chalcopyrite MgSiAs2 [#122]
functional: DFT-PBE
formation energy: -0.32 eV/atom

ordered Cs0.75Li0.25Sn [#63]
functional: DFT (r2SCAN)
formation energy: -0.36 eV/atom

ZrVIr6 [#123]
functional: DFT-PBE
formation energy: -0.61 eV/atom

BiI3 [#63]
functional: DFT-PBE
formation energy: -0.41 eV/atom
measured: BiI3 (R-3): formation enthalpy = -151 kJ/mol, or -0.391 eV/atom (298 K)

Sc3P [#62]
functional: DFT (r2SCAN)
formation energy: -0.89 eV/atom

ZrTeSe [P3m1]
functional: r2SCAN+D4
formation energy: -1.32 eV/atom

SrBeF4 [#88]
functional: DFT-PBE
formation energy: -3.61 eV/atom

CsNiF4 [#123]
functional: r2SCAN+U
formation energy: -2.33 eV/atom

YCoC2 [Amm2]
functional: DFT (r2SCAN)
formation energy: -0.38 eV/atom

CeLu [#166]
functional: DFT (r2SCAN)
formation energy: 0.04 eV/atom

KCo3CrS5 [#160]
functional: DFT (r2SCAN)
formation energy: -0.79 eV/atom

MgAu6Sb [#123]
functional: r2SCAN+rVV10
formation energy: -0.13 eV/atom

Sr2GaAsO6 [Fm-3m]
functional: DFT (r2SCAN)
formation energy: -2.37 eV/atom

Y2U2S3 [R-3m]
functional: hybrid DFT (HSE06)
formation energy: -1.73 eV/atom

Ba2MnTcO6 [#160]
functional: r2SCAN+U
formation energy: -2.52 eV/atom

Mn2AlIrO6 [#146]
functional: r2SCAN+U
formation energy: -2.01 eV/atom

ScTiGa2 [#225]
functional: DFT (r2SCAN)
formation energy: -0.48 eV/atom

CsRb2ScTa2O8 [#164]
functional: DFT (r2SCAN)
formation energy: -2.88 eV/atom

CaThB2N4 [#155]
functional: r2SCAN+rVV10
formation energy: -1.56 eV/atom

Ba2CoWO6 [#225]
functional: r2SCAN+U
formation energy: -2.63 eV/atom

B3P3N8 [#6]
functional: DFT (r2SCAN)
formation energy: -0.67 eV/atom

Ru2Al3 [#164]
functional: DFT (r2SCAN)
formation energy: -0.49 eV/atom

Co2RhO6 [#162]
functional: DFT (r2SCAN)
formation energy: -0.89 eV/atom

TlCuBr4 [P4/m]
functional: DFT (r2SCAN)
formation energy: -0.44 eV/atom